{"compound": "amorphous InGaZnO4 generated with a cooling rate of 3 K/ps", "system": "O atom (bonded to 1 In, 1 Ga and 1 Zn at 1.83 to 2.08 Å), pristine, quenched model 7", "method": "r2SCAN with semicore states", "remark": "such values missed their lab check; a learned potential made the glass", "¹⁷O C_Q [MHz]": 5.79}